According to r2SCAN, Si5C7 (Cm) (-1% isotropic strain within the (010) plane) has a maximum first-shell Si–neighbour separation r_max of 2.773 angstrom and an ε_zz (z normal to the (010) plane) of 0.119 %. According to r2SCAN, ordered Sn0.25Si0.75O2 (C2/m) (-0.5% isotropic strain within the (100) plane) has a maximum first-shell Si–neighbour separation r_max of 1.878 angstrom and an ε_zz (z normal to the (100) plane) of 0.497 %. At the PBEsol level, CoPtPd2Si4 (Pm) (-1% [010] uniaxial strain) shows a maximum first-shell Si–neighbour separation r_max of 2.631 angstrom and an avg. transverse strain ε_T of 0.413 %. According to PBEsol, SnSi3CGe3 (Cm) (+1.5% biaxial strain in the (010) plane) has a maximum first-shell Si–neighbour separation r_max of 2.628 angstrom and an ε_zz (z normal to the (010) plane) of -1.217 %. According to PBEsol, SiC3 (Imm2) (+1% [100] uniaxial strain) has a maximum first-shell Si–neighbour separation r_max of 1.921 angstrom and an avg. transverse strain ε_T of -0.087 %. According to PBE, ordered Zr0.25Hf0.75Si (Pmm2) (at p = 3 GPa) has a maximum first-shell Si–neighbour separation r_max of 3.088 angstrom and a ΔV/V of -3.071 %. According to PBEsol, ordered Ge0.25Si0.75 (Cm) (+1% [100] uniaxial strain) has a maximum first-shell Si–neighbour separation r_max of 2.427 angstrom and an avg. transverse strain ε_T of -0.212 %. At the PBEsol level, Co3NiSi8 (C2/m) (-0.5% isotropic strain within the (001) plane) shows a maximum first-shell Si–neighbour separation r_max of 2.335 angstrom and an ε_zz (z normal to the (001) plane) of 0.496 %. According to PBE, SnSiO4 (C2) (-2.4% biaxial strain in the (010) plane) has a maximum first-shell Si–neighbour separation r_max of 1.633 angstrom and an ε_zz (z normal to the (010) plane) of 1.117 %. At the PBEsol level, Ni6GeSi5 (Pmm2) (-3.6% isotropic strain within the (001) plane) shows a maximum first-shell Si–neighbour separation r_max of 2.679 angstrom and an ε_zz (z normal to the (001) plane) of 2.915 %. According to PBE, ordered Zr0.5Ti0.5Si (Pmn21) has a maximum first-shell Si–neighbour separation r_max of 2.947 angstrom. According to PBEsol, TiSi (Cmmm) (+1.6% [001] uniaxial strain) has a maximum first-shell Si–neighbour separation r_max of 2.812 angstrom and an avg. transverse strain ε_T of -0.574 %. At the r2SCAN level, ordered Si3.5Ge0.5C3 (Cm) (at p = 2 GPa) shows a maximum first-shell Si–neighbour separation r_max of 2.292 angstrom and a ΔV/V of -2.446 %. At the PBE level, PdNi3Si4 (Pm) (-1% isotropic strain within the (100) plane) shows a maximum first-shell Si–neighbour separation r_max of 2.770 angstrom and an ε_zz (z normal to the (100) plane) of 1.191 %. At the PBEsol level, HfTiIr2Si4 (Pm) (+2% biaxial strain in the (001) plane) shows a maximum first-shell Si–neighbour separation r_max of 2.797 angstrom and an ε_zz (z normal to the (001) plane) of -2.315 %. According to r2SCAN, Ti2V2Si3Ge (Pm) (+1% [010] uniaxial strain) has a maximum first-shell Si–neighbour separation r_max of 2.792 angstrom and an avg. transverse strain ε_T of -0.332 %.